At the PBEsol ΔSCF on r2SCAN+rVV10 geometries level, a surface Ir atom (bonded to 9 Ir, and to C and W of the adsorbate; 0.2 Å above the adsorbate-free surface's top heavy atom; one of 2 alike) beside the adsorbed product of the step W(CO)6 → W(CO)5* + CO* on clean Ir(111) surface (adsorption density 0.98 nm⁻²) (remark: its lab check passed, but had no case like this; the product may have lower forms) shows an Ir 4f7/2 BE (vs. E_F, one-point calibration to experiment) of 60.60 eV and a ΔBE(Ir 4f7/2) vs. the substrate peak of -0.21 eV.